{"compound": "cubic LiScPtSi", "space_group": "F4̄3m, cubic", "method": "SCAN", "remark": "doubtful: it includes the strain energy of another functional's geometry", "formation energy [eV per atom]": -1.08}
{"compound": "orthorhombic WMoRu₃Rh₃", "space_group": "Amm2, orthorhombic", "method": "DFT (r2SCAN)", "formation energy [eV per atom]": -0.20}
{"compound": "cubic ZrTiMoLi", "space_group": "F4̄3m, cubic", "method": "MS-PBEl", "formation energy [eV per atom]": 0.12}
{"compound": "orthorhombic TaPt", "space_group": "Cmcm, orthorhombic", "method": "OFR2", "remark": "doubtful: it includes the strain energy of another functional's geometry", "formation energy [eV per atom]": -0.56}